First-principles data

r²SCAN run on MnNi3(100) (I4/mmm), 7.0 Å thick film finished: density of states within about 0.2 eV of the Fermi energy = 0.781 states/eV per atom, spin polarization near the Fermi level = -59.31 %, max. atomic spin moment ms = 4.118 μB
LDA run on MgScNi(110) (P4/mmm), 4.5 Å thick film finished: density of states within about 0.2 eV of the Fermi energy = 0.817 states/eV per atom
HISS run on Ag2CuSbSe4 (I-42m), (100) surface, 14.3 Å film finished: density of states within about 0.2 eV of the Fermi energy = 0.334 states/eV per atom
r²SCAN run on Fe2Co(10-10) (P-3m1), 13.7 Å thick film finished: density of states within about 0.2 eV of the Fermi energy = 0.425 states/eV per atom, spin polarization near the Fermi level = -38.25 %, max. atomic spin moment ms = 3.133 μB
GGA-PBEsol run on Sc5Pd4Au (P4/mmm) finished: density of states within about 0.2 eV of the Fermi energy = 0.712 states/eV per atom, Voigt–Reuss–Hill shear modulus = 44.97 GPa, Hill Young's modulus EH = 120.2 GPa, C11 = 178.6 GPa, C12 = 92.02 GPa, C13 = 96.89 GPa
HSE run on TaMn2Si(110) (Fm-3m), 8.2 Å thick film finished: density of states within about 0.2 eV of the Fermi energy = 0.222 states/eV per atom, spin polarization near the Fermi level = -91.23 %, max. atomic spin moment ms = 3.331 μB
GGA-PBEsol run on AgCuAl3 (I4mm) finished: density of states within about 0.2 eV of the Fermi energy = 0.341 states/eV per atom
HSE run on Co2Ag (P-3m1) finished: density of states within about 0.2 eV of the Fermi energy = 0.205 states/eV per atom, spin polarization near the Fermi level = 5.52 %, max. atomic spin moment ms = 2.229 μB
HSE run on Zr6Mn7 (R-3m), (10-11) surface, 4.2 Å film finished: density of states within about 0.2 eV of the Fermi energy = 0.754 states/eV per atom
HSE12 run on V3Mo3Al (P-1), (100) surface, 10.2 Å film finished: density of states within about 0.2 eV of the Fermi energy = 0.380 states/eV per atom
r²SCAN run on Ta2Pd(001) (Fmmm), 12.8 Å thick film finished: density of states within about 0.2 eV of the Fermi energy = 0.945 states/eV per atom
HSE run on MgZrPdAg(110) (F-43m), 4.6 Å thick film finished: density of states within about 0.2 eV of the Fermi energy = 0.764 states/eV per atom
GGA-PBEsol run on RhCo3 (P63/mmc), (0001) surface, 6.1 Å film finished: density of states within about 0.2 eV of the Fermi energy = 1.343 states/eV per atom, max. atomic spin moment ms = 1.795 μB
r²SCAN+SOC run on TiVMo2N4(11-20) (P3m1), 5.6 Å thick film finished: density of states within about 0.2 eV of the Fermi energy = 0.611 states/eV per atom
BEEF-vdW run on Zr2BN (Cmcm) finished: density of states within about 0.2 eV of the Fermi energy = 0.297 states/eV per atom
r²SCAN run on Au3Ag2In (P-6m2), (11-20) surface, 4.4 Å film (remark: doubtful) finished: density of states within about 0.2 eV of the Fermi energy = 0.349 states/eV per atom
GGA-PBEsol run on La3RhNi2Sn3(10-10) (P-62m), 6.4 Å thick film finished: density of states within about 0.2 eV of the Fermi energy = 0.913 states/eV per atom
r²SCAN run on SrAuSbSe3(010) (P2_1/m), 4.0 Å thick film (remark: doubtful) finished: density of states within about 0.2 eV of the Fermi energy = 0.187 states/eV per atom
optB88-vdW run on ScAuZnIn(110) (F-43m), 11.7 Å thick film finished: density of states within about 0.2 eV of the Fermi energy = 0.460 states/eV per atom
LDA run on ScPd (Cmcm) finished: density of states within about 0.2 eV of the Fermi energy = 0.703 states/eV per atom, mean Fermi speed = 4.090 10⁵ m/s
GGA-PBEsol run on FePt2Au(110) (P4/mmm), 3.9 Å thick film finished: density of states within about 0.2 eV of the Fermi energy = 0.889 states/eV per atom, spin polarization near the Fermi level = -43.94 %, max. atomic spin moment ms = 3.176 μB
r²SCAN run on VMo2CrN4 (P-6m2) finished: density of states within about 0.2 eV of the Fermi energy = 0.455 states/eV per atom
r²SCAN+D3(BJ) run on VSn2Se6 (R-3), two-dimensional (2D) nanosheet, 2-layer-thick film (remark: doubtful: the cells may differ in a second way, such as a distortion that only some of them made, so their differences needn't come from the stated change) finished: density of states within about 0.2 eV of the Fermi energy = 0.250 states/eV per atom
GGA-PBEsol run on PtSi, (101)-cut slab, ~8 Å thick, outermost Pt replaced by Co finished: density of states within about 0.2 eV of the Fermi energy = 0.578 states/eV per atom